Simulation summary

GLLB-SC run on CdI2-type magnesium diiodide [P-3m1], two-dimensional (2D) nanosheet, 2-layer finished: electron effective mass m* = 0.39 mₑ
AM05 run on Au4ZnCd3 [R-3m] (remark: doubtful: the cell and its end members may not have kept one structure) finished: alloy formation enthalpy from the R-3m parent compounds AuCd and AuZn = 18.33 meV per atom